DFT-r2SCAN gives a random wurtzite Ga0.5Al0.5N alloy a lattice parameter a of 3.144 Å, a lattice constant c of 5.090 Å, an average aluminum-nitrogen bond length of 1.894 Å and an average gallium-nitrogen bond length of 1.946 Å. DFT-HSE06 gives polar orthorhombic (Pca21) ZrO2 with Sc on 3.12% of the cation sites and V on 3.12% of the cation sites (stress-free, one quasi-random Zr30ScVO64 cell) (remark: not checked against measurements) a lattice parameter a of 5.287 Å, a b-axis lattice parameter of 5.048 Å and a c-axis lattice constant of 5.078 Å. r2SCAN+rVV10 gives (Ca, V)-codoped AlN in the rocksalt structure (25% and 12.5% of cation sites, respectively) (stress-free, one quasi-random Al30Ca12V6N48 cell) (remark: not checked against measurements) a lattice parameter a of 4.353 Å. r2SCAN+rVV10 gives rutile TiO2 ((001) film clamped to the lattice of RuO2, space group P42/mnm, the ideal rutile cell's axes a ≤ b) (remark: not checked against measurements) a lattice parameter a of 4.466 Å, a unit cell parameter b of 4.466 Å, a c lattice parameter of 3.006 Å and a volume per formula unit of 29.97 Å^3. DFT (LDA) predicts that rs-MgO (16-f.u. supercell, 4 Mg replaced with Be) (one quasi-random cell, (111) film clamped to the lattice of NbN, space group P1, pseudocubic axes a ≤ b ≤ c) (remark: not checked against measurements; the rock-salt cell is probably only metastable; the rock-salt cell is far from its ideal form; for one orientation of the dopants) has a lattice parameter a of 4.226 Å, a unit cell parameter b of 4.228 Å, a c lattice parameter of 4.426 Å, a volume per formula unit of 19.67 Å^3 and a max. cell-angle deviation from 90° of 5.2 °. r2SCAN+rVV10 gives polar orthorhombic (Pca21) HfO2 with Mg on 6.25% of the cation sites and compensating vacancies on 3.12% of the O sites ((111) film at 0% biaxial strain, one quasi-random Hf30Mg2O62 cell) (remark: not checked against measurements) a lattice parameter a of 5.214 Å, a b-axis lattice parameter of 5.028 Å and a c-axis lattice constant of 5.047 Å. DFT-r2SCAN predicts that HfV2H4 (I41/a) has a lattice parameter a of 5.393 Å and a c lattice constant of 7.795 Å. r2SCAN+rVV10 gives the 8-formula-unit anatase TiO₂ cell containing 4 Sc_Ti and 2 oxygen vacancies (V_O) (lowest arrangement found, stress-free, space group C2/m, the ideal anatase cell's axes a ≤ b) (remark: not checked against measurements; the anatase cell is partly reconstructed) a lattice parameter a of 3.550 Å, a unit cell parameter b of 3.940 Å, a c lattice parameter of 10.515 Å, a volume per formula unit of 35.67 Å^3 and a max. cell-angle deviation from 90° of 13.6 °. DFT-r2SCAN predicts that polar orthorhombic (space group No. 29) ZrO₂ co-substituted with Y (3.12% of cation sites) and Ga (3.12% of cation sites) plus compensating O-site vacancies (1.56% of O sites) (stress-free, one quasi-random Zr30YGaO63 cell) (remark: not checked against measurements) has a lattice parameter a of 5.279 Å, a b-axis lattice parameter of 5.079 Å and a c-axis lattice constant of 5.108 Å. DFT-r2SCAN gives GaN with 6.25% cation-site Si doping compensated by 2.08% cation-site vacancies in the layered-hexagonal (h-BN-type) phase, layers held planar (stress-free, one quasi-random Ga44Si3N48 cell) (remark: not checked against measurements) a lattice parameter a of 3.276 Å and a c-axis lattice constant of 4.760 Å. DFT-PBEsol predicts that o-HfO₂ (Pca2₁, polar) ((101) film at 0% biaxial strain) (remark: not checked against measurements) has a lattice parameter a of 5.228 Å, a b-axis lattice parameter of 5.018 Å and a c-axis lattice constant of 5.041 Å. DFT-HSE06 predicts that Hf₀.₂₅Zr₀.₇₅O₂ (Pca2₁) doped with Ge at 6.25% of the cation sublattice (stress-free, one quasi-random Zr23Hf7Ge2O64 cell) (remark: not checked against measurements) has a lattice parameter a of 5.302 Å, a b-axis lattice parameter of 5.030 Å and a c-axis lattice constant of 5.064 Å.